Calculated properties

MACE-MPA-0 (machine-learned potential) gives the copper nickel tin selenide CuNiSnSe₄ in Imma, No. 74 a formation energy of -0.3 eV per atom. DFT (PBEsol) predicts that PdTl6 in P4/mmm has a calculated band gap of 0.0 eV. rVV10+SOC predicts that UNI in P4/nmm, No. 129 has a largest spin moment on one atom of 1.686 μB and a largest orbital moment on one atom, in size of 1.797 μB. DFT (PBEsol) gives intermetallic Ti₂Co₃Ag₂ in R3m, No. 160 (remark: doubtful: two programs disagree under PBEsol) a magnetic moment of 0.3 μB per atom. DFT (r2SCAN) gives intermetallic Fe₂Rh₅Pt in I4/mmm, No. 139 (+3% (001) biaxial strain, out-of-plane dimension fixed) a magnetic moment of 1.1 μB per atom. PET-OMAD-S (machine-learned potential) gives intermetallic Ta₃Ir₂ in P4/mmm, No. 123 a lowest optical phonon at the zone centre (negative if imaginary) of 34.02 cm⁻¹. RPA@r²SCAN gives Al3PAs2 in P-3m1 a formation energy of -0.4 eV per atom. MGGAC predicts that Nb₂ZrSeTe₅ in P3m1, No. 156 ((0001) in-plane biaxial strain of -1.2%) has a density of states within about 0.2 eV of the Fermi level of 0.592 states/eV per atom. Experiment gives Si (Fd-3m) a highest zone-centre phonon of 520 cm⁻¹ (Raman scattering). PET-MAD-S 1.6 (machine-learned potential) gives BC8 silicon (remark: without LO-TO splitting) a highest zone-center phonon of 454 cm⁻¹. MACE-MPA-0 (machine-learned potential) predicts that MgB2O4 in I4/m has a formation energy of -2.5 eV per atom. MACE-MPA-0 (machine-learned potential) gives intermetallic Sc₂Cd in I4/mmm, No. 139 a bulk modulus of 50 GPa. DFT (r2SCAN) gives intermetallic CaYLi₂Pb₂ in P3̄m1, No. 164 a volume of 25 Å³ per atom.